BaPbTi2O6 (I4mm, no. 107), neutral Li_i defect, 30-atom supercell
functional: rev-vdW-DF2
remark: doubtful
net spin moment of the cell: 0.125 μB
largest spin moment on one atom: 0.112 μB